L12-ordered Fe3Pt, uniaxial [001] strain of -1% by MEAM (force field) -> energy relative to the unstrained cell 0.295 meV/atom, uniaxial stress, positive in tension -0.724 GPa
NiCuSn (space group #156) by WC -> volume 16.2 Å³ per atom
InGaSSe (space group #187) by PBE+D3(BJ) (remark: without LO-TO splitting) -> highest zone-center phonon frequency 327 cm⁻¹
CdZnSSe (space group #25), uniaxial [001] strain of -0.8% by PBE (remark: without LO-TO splitting) -> highest zone-center phonon frequency 255 cm⁻¹
Mn (space group Im-3m) by RPBE (remark: not the ground state; doubtful: the cell isn't fully relaxed) -> density of states within about 0.2 eV of the Fermi level 2.292 states/eV per atom, mean Fermi velocity 2.952 10⁵ m/s, shear modulus (Hill average) 47.98 GPa, Young's modulus (Hill average) 135.1 GPa, elastic constant C11 247.7 GPa, elastic constant C12 241.8 GPa [observed: Mn (I-43m): shear modulus 80 GPa, Young's modulus 197.7 GPa (polycrystal, 298 K)]
NbWCO (space group Pmma) by PET-MAD-S 1.6 (machine-learned potential) -> volume 11.1 Å³ per atom
W2MoReSe8 (space group #156), pressurized to 6 GPa by PBE+D3(BJ) -> volume 18.0 Å³ per atom
orthorhombic SiS2 by PBE+D3(BJ) -> calculated band gap 2.62 eV
antifluorite Mg2Pb by PBEsol (remark: doubtful: the differences between the cells may be largely numerical noise or rounding; without LO-TO splitting) -> highest zone-center phonon frequency 227 cm⁻¹
Sr2CuO4 (space group I4/mmm) by LDA -> lattice constant a 3.792 Å, lattice constant c 12.07 Å, density 5.793 g/cm³, mean distance to the nearest neighbour 2.050 Å, shortest distance from Cu to its first shell of neighbours 1.896 Å, longest distance from Cu to its first shell of neighbours 1.897 Å [observed: a = 3.795, c = 12.507 Å (oxygen content 4-δ)]
PbCuS2 (space group #123), keeping the PbCuSe2 lattice by PW91 -> density of states within about 0.2 eV of the Fermi level 0.723 states/eV per atom, mean Fermi velocity 4.147 10⁵ m/s
HfZr2SnS8 (space group I-4), at 4 GPa by HSE06@PBE -> calculated band gap 1.90 eV
NaMnBi (space group P4/nmm), +0.75% biaxial strain in the (110) plane by PBE -> calculated band gap 0.38 eV
BaCaMg4P4 (space group #10), +1% isotropic strain within the (100) plane by MACE-MPA-0 (machine-learned potential) -> energy relative to the unstrained cell 1.836 meV/atom, mean in-plane stress, positive in tension 1.242 GPa
ordered WSe0.75Te1.25 (space group #6) by r²SCAN+D3(BJ) -> density of states within about 0.4 eV of the Fermi level 0.215 states/eV per atom
GeS, sheet by PBE (remark: doubtful: it relaxed to a cell whose proportions differ from the given one's by over 8%) -> ionization potential 5.07 eV